{"compound": "cubic ZrIr3(100)/monoclinic Al2O3(100) contact", "method": "r2SCAN+rVV10 with HSE06 band edges", "remark": "this method failed a lab check: a barrier's change between two metals on one substrate", "electron barrier [eV]": 1.85, "hole barrier [eV]": 4.79}
{"compound": "Ru2P/InP(001) interface", "method": "r2SCAN with HSE06 band edges", "remark": "this method failed its lab check", "electron barrier [eV]": 0.45, "hole barrier [eV]": 0.89}
{"compound": "hexagonal Ti2AlC(0001)/orthorhombic GeSe(100) contact", "method": "r2SCAN+rVV10 with HSE06 band edges", "remark": "this method failed a lab check: a barrier's change between two metals on one substrate", "electron barrier [eV]": 0.01, "hole barrier [eV]": 1.32}
{"compound": "β-WP2(021)/cubic ZnS(110) contact", "method": "r2SCAN+rVV10 with HSE06 band edges", "remark": "this method failed a lab check: a barrier's change between two metals on one substrate", "electron barrier [eV]": 1.57, "hole barrier [eV]": 1.83}
{"compound": "MoSi2/AlGaSb2(110) interface", "method": "r2SCAN with HSE06 band edges", "remark": "this method failed a lab check: a barrier's change between two contacts on one III–V crystal; this method failed a lab check: a barrier's change between two nitrides or other such compounds on Si or Ge", "electron barrier [eV]": 0.24, "hole barrier [eV]": 0.61}
{"compound": "Y3Si5 on AlN(0001)", "method": "r2SCAN with HSE06 band edges", "remark": "this method failed its lab check", "electron barrier [eV]": 2.64, "hole barrier [eV]": 2.97}
{"compound": "VSi2/Si(110) interface, with Ga segregation", "method": "r2SCAN with HSE06 band edges", "remark": "this method failed its lab check", "electron barrier [eV]": 0.72, "hole barrier [eV]": 0.40}
{"compound": "interface between Cu3Au(111) and PbWO4(101)", "method": "r2SCAN+rVV10 with HSE06 band edges", "electron barrier [eV]": 2.06}
{"compound": "Hf2Si/Si(111) interface, with N segregation", "method": "r2SCAN with HSE06 band edges", "remark": "this method failed its lab check", "electron barrier [eV]": 0.49, "hole barrier [eV]": 0.63}
{"compound": "monolayer ZrSe2 on TiTe2", "method": "r2SCAN+rVV10 with HSE06 band edges", "remark": "this method failed a lab check: a barrier's change between two contacts, against spectra", "electron barrier [eV]": 0.276, "hole barrier [eV]": 0.767}
{"compound": "trigonal HfTe2(0001)/tetragonal Sr2TiO4(110) contact", "method": "r2SCAN+rVV10 with HSE06 band edges", "remark": "this method failed a lab check: a barrier's change between two metals on one substrate", "electron barrier [eV]": 1.75, "hole barrier [eV]": 1.79}
{"compound": "ScIn3/SiGe(001) interface", "method": "r2SCAN with HSE06 band edges", "remark": "this method failed its lab check", "electron barrier [eV]": 0.26, "hole barrier [eV]": 0.78}